Calculated properties

Ca2Cu3Ga (P6_3/mmc), neutral Va_{Ca}, 36-atom supercell by r²SCAN => mean outward shift of the defect site's first shell of neighbours -0.023 Å, largest shift of a host atom 0.639 Å